Calculated properties

With DFT-r2SCAN, we obtain for MoNi2Al [P63/mmc] a volume of 12.8 Å³/atom.
With PET-MAD-S 1.6+D3(BJ) (machine-learned potential), we obtain for Fr2Ag2TiTe4 [C222] a Debye temperature from elastic constants of 139.7 K.
Calculations on Sr3CaRuN4 [P1] with SevenNet-0 (machine-learned potential) (remark: doubtful: it relaxed to a cell whose proportions differ from the given one's by over 8%) yield an E_f of -0.53 eV per atom.
With DFT-PBEsol, we obtain for B5Bi2As2Sb [R3m] (biaxial ε_∥ = +1%, (0001) plane) a lowest Γ-point phonon frequency excluding acoustic modes (imaginary reported as negative) of 49.75 1/cm.
With HISS+SOC, we obtain for MgAu2O4 [I41/a] a volume of 11.8 Å³/atom.
With DFT-PBEsol, we obtain for Nb3Ni2 [I4/mmm] (remark: without LO-TO splitting) an ω_max(Γ) of 236 1/cm.
With DFT-PBEsol, we obtain for Cs3Au3P2 [R-3m] (+0.75% axial strain in the [11-20] direction) (remark: without LO-TO splitting) an ω_max(Γ) of 319 1/cm.
With vdW-DF3-opt2, we obtain for Sn2Ge7Si3 [P3m1] a volume of 24.3 Å³/atom.
Calculations on PbHg2ZnS4 [R3m] with HISS+SOC yield a computed bandgap of 1.55 eV.
Calculations on B1 gallium nitride (-1% axial strain in the [001] direction) with DFT (LDA) yield a strain energy of 0.791 meV/atom and an axial stress under uniaxial loading (tensile positive) of -2.819 GPa.
Calculations on AgCu2SbO4 [I-42m] with DFT-PBEsol (remark: without LO-TO splitting) yield an ω_max(Γ) of 549 1/cm.
Calculations on MnP-type PdSi [Pnma] (-2.4% uniaxial strain along [001]) with DFT-r2SCAN yield a lowest Γ-point phonon frequency excluding acoustic modes (imaginary reported as negative) of 84.39 1/cm.
With DFT-PBEsol, we obtain for Fr2Na3Br4Cl [C2/m] (remark: doubtful) a direction-averaged hole mass m_h (harmonic mean) of 2.436 m_e.
With DFT-HSE06, we obtain for Ta3RuCd2 [P4/mmm] a density of electronic states g(E) within roughly 0.2 eV on either side of the Fermi level of 0.533 states/eV per atom.
Calculations on Nb4Mo [I4/m] (biaxial ε_∥ = +1%, (001) plane) with OFR2 yield a volume of 17.3 Å³/atom.
Calculations on Sr2IrZn [Cm] with DFT (LDA) yield a volume of 29.5 Å³/atom.